{"formula": "RbMgCrBr6", "sg": "P312, trigonal", "xc": "HSE06", "theoretical band gap [eV]": 3.3}
{"formula": "Cu2HgGeSSe3", "sg": "Cm, monoclinic", "xc": "r2SCAN+D3(BJ)-ATM+SOC", "remark": "doubtful: the gap is so narrow that the bands may be crossed or inverted", "theoretical band gap [eV]": 0.0}
{"formula": "TaNi5", "sg": "P-1", "xc": "PBEsol", "theoretical band gap [eV]": 0.0}
{"formula": "CrZn4", "sg": "I4/m, tetragonal", "case": "(110) slab, 12.6-Å-thick slab", "xc": "r2SCAN", "theoretical band gap [eV]": 0.0}
{"formula": "Mn3NiP4", "sg": "Pm, monoclinic", "xc": "SG4", "theoretical band gap [eV]": 0.0}
{"formula": "CsHg2TlTe4", "sg": "I222, orthorhombic", "xc": "CAM-B3LYP", "theoretical band gap [eV]": 4.0}
{"formula": "Mg3CTe", "sg": "Pm-3m, cubic", "xc": "HSE06@PBE", "theoretical band gap [eV]": 1.4}
{"formula": "Al2CS", "sg": "I-42d, tetragonal", "case": "(110) slab, 10.6-Å-thick slab", "xc": "HSE06", "theoretical band gap [eV]": 2.2}